Simulation summary

HISS predicts that V_Si near the SiO2/Si(111) interface (1.9 Å into the Si from interface 1, at a site bonded to 4 Si) (remark: one site in one model; a nearby site is lower; a lower state of another sort isn't counted; the carrier is trapped on other atoms nearby; the same calculation in HSE06 missed its lab check) has an effective correlation energy U_eff at charge state -1 of 0.09 eV.

HSE06 gives (O2)_i in a-GaZnO (Ga:Zn = 5:1) (mean over sites beside voids) (remark: a learned potential made the glass; not checked against measurements, and a related check on crystals missed) a defect correlation energy U_eff of 0.23 eV.

HISS gives interstitial H near the interface of non-crystalline SiO2 on β-Ga2O3(-201) (5.2 Å into the β-Ga2O3 from interface 1, bonded to 1 O at charge +1, bonded to 1 Ga at charge -1) (remark: one site in one model; the H stays a proton, with its electrons on the stack's own atoms; its depth differs with its charge; the same calculation in HSE06 missed its lab check) an effective correlation energy U_eff at charge state 0 of -2.26 eV.

TASK predicts that an O vacancy near the interface of amorphous Al2O3 on bixbyite In2O3(001) (0.1 Å into the bixbyite In2O3 from interface 2, at a site bonded to 1 Al + 2 In) (remark: one site in one model; the same calculation in HSE06 missed its lab check) has an effective correlation energy U_eff at charge state +1 of -0.30 eV.

HSE06 gives interstitial H near the orthorhombic Hf0.5Zr0.5O2(100)/amorphous SiO2 interface (6.2 Å into the orthorhombic Hf0.5Zr0.5O2 from interface 2, bonded to 1 O at charge +1, bonded to 1 Hf + 1 Zr at charge -1) (remark: one site in one model; the H stays a proton, with its electrons on the stack's own atoms; its depth differs with its charge; this method missed its lab check) an effective correlation energy U_eff at charge state 0 of -2.80 eV.

r²SCAN gives vacant O site near the boundary between HfO2 and GaAs(110) (5.4 Å into the amorphous HfO2 from interface 1, the upper (110) face of GaAs against HfO2, at a site bonded to 3 Hf) (remark: one site in one model; not converged with the cell's size; a lower structure may be missing; the same calculation in HSE06 missed its lab check) an effective correlation energy U_eff at charge state +1 of -0.02 eV.

TASK predicts that interstitial hydrogen near the interface between HfO2 and Ge(001) (1.2 Å into the Ge from interface 2, the lower (001) face of Ge against HfO2, bonded to 1 O at charge +1, bonded to 1 O at charge -1) (remark: one site in one model; includes a wider rearrangement of the stack; the H stays a proton, with its electrons on the stack's own atoms; its depth differs with its charge; the same calculation in HSE06 missed its lab check) has an effective correlation energy U_eff at charge state 0 of 0.10 eV.

TASK predicts that near-interface V_Al, Si3N4 on the polar faces of Al0.25Ga0.75N (5.8 Å into the Al0.25Ga0.75N from interface 1, the metal face, (0001), of Al0.25Ga0.75N against Si3N4, at a site bonded to 4 N) (remark: one site in one model; the defect moves or rebonds away from this site; a broken-symmetry spin state; the same calculation in HSE06 missed its lab check) has an effective correlation energy U_eff at charge state +2 of -1.11 eV and an effective correlation energy U_eff at charge state +1 of 0.58 eV.

r2SCAN+rVV10 gives an O vacancy near the interface of amorphous HfO2 on monolayer WSe2 (2.0 Å into the amorphous HfO2 from interface 1, at a site bonded to 3 Hf) (remark: one site in one model; the defect moves or rebonds away from this site; includes a wider rearrangement of the stack; a lower structure may be missing; the same calculation in HSE06 missed its lab check) an effective correlation energy U_eff at charge state +1 of -0.24 eV.

HSE06 gives a regular O atom (as a self-trapping site) near the interface of amorphous HfO2 on amorphous InGaZn4O7 (3.6 Å into the amorphous HfO2 from interface 2, at a site bonded to 3 Hf) (remark: one site in one model; not converged with the cell's size; this method missed its lab check) an effective correlation energy U_eff at charge state +1 of 0.06 eV.

HISS predicts that interstitial hydrogen near the interface between HfO2 and Si(001) (0.1 Å into the amorphous HfO2 from interface 2, the lower (001) face of Si against HfO2, bonded to 2 Si at charge +1, bonded to 1 Si at charge -1) (remark: one site in one model; its rebonding leaves an atom further out short of a bond; the same calculation in HSE06 missed its lab check) has an effective correlation energy U_eff at charge state 0 of -0.54 eV.

TASK predicts that interstitial O near the interface of amorphous ZrO2 on amorphous Al2O3 (4.4 Å into the amorphous ZrO2 from interface 2, bonded to 2 O + 1 Zr at charge +2, bonded to 3 Zr at charge -2) (remark: one site in one model; includes a wider rearrangement of the stack; the defect moves or rebonds away from this site; its depth differs with its charge; the same calculation in HSE06 missed its lab check) has an effective correlation energy U_eff at charge state -1 of -0.18 eV.

HISS predicts that self-trapped holes (a peroxide at charge +2) in amorphous Ga-Zn oxide (Ga:Zn = 1:1) (on atoms within a few Å of an O site at the top of the valence band, originally bonded to Ga at 1.85 Å, Zn at 1.92 Å, Zn at 2.04 Å) (remark: a learned potential made the glass; not checked against measurements, and a related check on crystals missed; a single hole may be bound too weakly; one site in one model; a lower form of another sort isn't counted) has a defect correlation energy U_eff of -2.23 eV.

HISS predicts that C substituting for Si close to the interface between SiO2 and 4H-SiC(11-20) (2.1 Å into the amorphous SiO2 from interface 2, at a site bonded to 4 O) (remark: one site in one model; includes a wider rearrangement of the stack; involves a charge that breaks a bond of the interface's own; the same calculation in HSE06 missed its lab check) has an effective correlation energy U_eff at charge state 0 of 0.88 eV.

HSE06 predicts that near-interface V_N, SiO2 on the polar faces of Al0.25Ga0.75N (5.8 Å into the Al0.25Ga0.75N from interface 2, the N face, (000-1), of Al0.25Ga0.75N against SiO2, at a site bonded to 2 Al + 2 Ga) (remark: one site in one model; includes a wider rearrangement of the stack; this method missed its lab check) has an effective correlation energy U_eff at charge state +1 of 2.62 eV and an effective correlation energy U_eff at charge state 0 of 0.15 eV.

HISS predicts that substitutional Zn on an Hf site near the amorphous HfO2/amorphous InGaZnO4 interface (0.5 Å into the amorphous HfO2 from interface 2, at a site bonded to 8 O) (remark: one site in one model; involves a charge at which the stack's own anions bond to each other; not converged with the cell's size; the same calculation in HSE06 missed its lab check) has an effective correlation energy U_eff at charge state -1 of -0.21 eV.

HSE06 predicts that near-interface V_Ge in a SiO2/Si0.5Ge0.5(001) stack (Si0.5Ge0.5 strained to the Si lattice) (3.7 Å into the Si0.5Ge0.5 from interface 1, at a site bonded to 1 Ge + 3 Si) (remark: one site in one model; this method missed its lab check) has an effective correlation energy U_eff at charge state -1 of 0.15 eV.

HISS predicts that substitutional N on an O site near the amorphous HfO2/amorphous InGa3Zn2O8 interface (1.5 Å into the amorphous InGa3Zn2O8 from interface 1, at a site bonded to 2 Ga + 1 Hf) (remark: one site in one model; includes a wider rearrangement of the stack; not converged with the cell's size; an unsure charge correction; the same calculation in HSE06 missed its lab check) has an effective correlation energy U_eff at charge state +1 of 0.27 eV.

HSE06 predicts that O interstitial in amorphous InGaZnO4 (at a site where it rests at charge 0 as a peroxide ion, with O bonded to Ga at 1.98 Å, Zn at 2.23 Å, In at 2.25 Å, and O bonded to Ga at 1.97 Å, Zn at 2.43 Å) (remark: a learned potential made the glass; not checked against measurements, and a related check on crystals missed; a single hole may be bound too weakly; one site in one model) has a defect correlation energy U_eff of -0.21 eV.

TASK gives interstitial H near the interface of SiO2 on relaxed Si0.25Ge0.75(001) (1.8 Å into the Si0.25Ge0.75 from interface 2, bonded to 1 Ge + 1 Si at charge +1, bonded to 1 Si at charge -1) (remark: one site in one model; the same calculation in HSE06 missed its lab check) an effective correlation energy U_eff at charge state 0 of -0.04 eV.

r²SCAN predicts that a C vacancy near the Al2O3/4H-SiC(0001) interface (1.4 Å into the 4H-SiC from interface 1, the Si face, (0001), of 4H-SiC against Al2O3, at a site bonded to 4 Si) (remark: one site in one model; the defect moves or rebonds away from this site; the same calculation in HSE06 missed its lab check) has an effective correlation energy U_eff at charge state +1 of -0.28 eV and an effective correlation energy U_eff at charge state 0 of 1.26 eV.

TASK gives interstitial hydrogen near the interface between Si2N2O and Si(001) (1.3 Å into the Si from interface 2, bonded to 2 Si at charge +1, bonded to 1 Si at charge -1) (remark: one site in one model; the same calculation in HSE06 missed its lab check) an effective correlation energy U_eff at charge state 0 of -0.54 eV.

HSE06 gives Ga on Si's site near the interface of amorphous SiO2 on amorphous InGaZnO4 (1.3 Å into the amorphous SiO2 from interface 1, at a site bonded to 4 O) (remark: one site in one model; involves a charge at which the stack's own anions bond to each other; this method missed its lab check) an effective correlation energy U_eff at charge state 0 of -0.40 eV.

HISS predicts that O interstitial near the m-ZrO2(001)/a-SiO2 interface (2.4 Å into the monoclinic ZrO2 from interface 1, bonded to 1 O at charge +2, bonded to 1 Si + 1 Zr at charge -2) (remark: one site in one model; includes a wider rearrangement of the stack; the defect moves or rebonds away from this site; not converged with the cell's size; its depth differs with its charge; the same calculation in HSE06 missed its lab check) has an effective correlation energy U_eff at charge state +1 of -2.10 eV.